Calculated properties

r2SCAN meta-GGA run on Cu6MnWSe8 (space group P-4m2) finished: shear modulus = 20.9 GPa, Young's modulus = 52.9 GPa, Poisson ratio = 0.26, density = 5.96 g/cm³, hydrostatic bulk modulus = 37.2 GPa, universal anisotropy index = 0.04
r2SCAN meta-GGA run on Co2AuSi4 (space group R-3m) finished: shear modulus = 50.6 GPa, Young's modulus = 137 GPa, Poisson ratio = 0.36, density = 7.35 g/cm³, hydrostatic bulk modulus = 162 GPa, universal anisotropy index = 2.4
r2SCAN meta-GGA run on MnGeO (space group Pmn2_1) finished: shear modulus = 50.9 GPa, Young's modulus = 129 GPa, Poisson ratio = 0.27, density = 5.81 g/cm³, hydrostatic bulk modulus = 92.1 GPa, universal anisotropy index = 0.23
r2SCAN meta-GGA run on YSc2In (space group P4/mmm) finished: shear modulus = 36.4 GPa, Young's modulus = 90.1 GPa, Poisson ratio = 0.24, density = 4.84 g/cm³, hydrostatic bulk modulus = 56.8 GPa, universal anisotropy index = 0.25
r2SCAN meta-GGA run on Sc6As3PS2 (space group C2/m) finished: shear modulus = 67.6 GPa, Young's modulus = 165 GPa, Poisson ratio = 0.22, density = 4.23 g/cm³, hydrostatic bulk modulus = 96.9 GPa, universal anisotropy index = 0.32
r2SCAN meta-GGA run on Pd2AuAl (space group P4/mmm) finished: shear modulus = 49.2 GPa, Young's modulus = 134 GPa, Poisson ratio = 0.37, density = 12 g/cm³, hydrostatic bulk modulus = 166 GPa, universal anisotropy index = 0.86
r2SCAN meta-GGA run on ScNbPd6 (space group P4/mmm) finished: shear modulus = 89.1 GPa, Young's modulus = 230 GPa, Poisson ratio = 0.29, density = 10.4 g/cm³, hydrostatic bulk modulus = 186 GPa, universal anisotropy index = 0.28
r2SCAN meta-GGA run on Ca3MgZn8 (space group R3m) finished: shear modulus = 30.6 GPa, Young's modulus = 77.9 GPa, Poisson ratio = 0.27, density = 4.93 g/cm³, hydrostatic bulk modulus = 56.9 GPa, universal anisotropy index = 0.54
r2SCAN meta-GGA run on CaCu (space group Cmcm) finished: shear modulus = 19.9 GPa, Young's modulus = 51.3 GPa, Poisson ratio = 0.29, density = 3.65 g/cm³, hydrostatic bulk modulus = 39.6 GPa, universal anisotropy index = 0.36 [lab value: CaCu (α, Pnma): density = 3.52 g/cm³ (X-ray diffraction)]
r2SCAN meta-GGA run on LiSrGaN2 (space group C2/m) finished: shear modulus = 64.6 GPa, Young's modulus = 158 GPa, Poisson ratio = 0.22, density = 4.93 g/cm³, hydrostatic bulk modulus = 94.2 GPa, universal anisotropy index = 0.17 [lab value: LiSrGaN2 (monoclinic): density = 4.914 g/cm³ (173 K, calculated from X-ray cell)]
r2SCAN meta-GGA run on Cu2ZrTeSe2 (space group C2/m) finished: shear modulus = 21.0 GPa, Young's modulus = 54.1 GPa, Poisson ratio = 0.29, density = 5.93 g/cm³, hydrostatic bulk modulus = 38.6 GPa, universal anisotropy index = 0.71
r2SCAN meta-GGA run on YZr7 (space group Fm-3m) finished: shear modulus = 31.3 GPa, Young's modulus = 83.3 GPa, Poisson ratio = 0.33, density = 6.25 g/cm³, hydrostatic bulk modulus = 81.0 GPa, universal anisotropy index = 1.2
r2SCAN meta-GGA run on Au2ZnAl6 (space group Immm) finished: shear modulus = 51.1 GPa, Young's modulus = 132 GPa, Poisson ratio = 0.29, density = 6.45 g/cm³, hydrostatic bulk modulus = 106 GPa, universal anisotropy index = 0.52
r2SCAN meta-GGA run on MgRh7 (space group Fm-3m) finished: shear modulus = 131 GPa, Young's modulus = 333 GPa, Poisson ratio = 0.27, density = 11.2 g/cm³, hydrostatic bulk modulus = 242 GPa, universal anisotropy index = 0.52
r2SCAN meta-GGA run on Ca2Pt4CuAl3 (space group P-4m2) finished: shear modulus = 37.2 GPa, Young's modulus = 101 GPa, Poisson ratio = 0.36, density = 9.19 g/cm³, hydrostatic bulk modulus = 119 GPa, universal anisotropy index = 0.30
r2SCAN meta-GGA run on NiPdP (space group P-62m) finished: shear modulus = 27.6 GPa, Young's modulus = 78.8 GPa, Poisson ratio = 0.43, density = 8.70 g/cm³, hydrostatic bulk modulus = 187 GPa, universal anisotropy index = 1.5
r2SCAN meta-GGA run on HfAg3 (space group P4/nmm) finished: shear modulus = 32.3 GPa, Young's modulus = 87.6 GPa, Poisson ratio = 0.36, density = 11.2 g/cm³, hydrostatic bulk modulus = 103 GPa, universal anisotropy index = 2.4
r2SCAN+U run on K3FeO3 (space group C2/m) finished: shear modulus = 18.6 GPa, Young's modulus = 48.8 GPa, Poisson ratio = 0.31, density = 2.94 g/cm³, hydrostatic bulk modulus = 42.1 GPa, universal anisotropy index = 1.2
r2SCAN meta-GGA run on ScIn2Al (space group P4/mmm) finished: shear modulus = 40.0 GPa, Young's modulus = 101 GPa, Poisson ratio = 0.27, density = 6.06 g/cm³, hydrostatic bulk modulus = 72.9 GPa, universal anisotropy index = 0.04
r2SCAN meta-GGA run on Y2ScAg3 (space group P4/mmm) finished: shear modulus = 30.6 GPa, Young's modulus = 81.1 GPa, Poisson ratio = 0.33, density = 6.73 g/cm³, hydrostatic bulk modulus = 77.3 GPa, universal anisotropy index = 0.22
r2SCAN+rVV10 run on Sr2ZnSnN (space group P2_1/m) finished: shear modulus = 26.8 GPa, Young's modulus = 67.8 GPa, Poisson ratio = 0.27, density = 4.94 g/cm³, hydrostatic bulk modulus = 47.9 GPa, universal anisotropy index = 0.25
r2SCAN+rVV10 run on V2S (space group P4/nmm) finished: shear modulus = 62.3 GPa, Young's modulus = 149 GPa, Poisson ratio = 0.19, density = 5.20 g/cm³, hydrostatic bulk modulus = 57.8 GPa, universal anisotropy index = 3.7
r2SCAN meta-GGA run on La3Fe2P2N3 (space group I4/mmm) finished: shear modulus = 95.7 GPa, Young's modulus = 239 GPa, Poisson ratio = 0.25, density = 6.83 g/cm³, hydrostatic bulk modulus = 157 GPa, universal anisotropy index = 0.07
r2SCAN meta-GGA run on TaFe4 (space group I4/m) finished: shear modulus = 66.1 GPa, Young's modulus = 177 GPa, Poisson ratio = 0.34, density = 10.5 g/cm³, hydrostatic bulk modulus = 181 GPa, universal anisotropy index = 0.23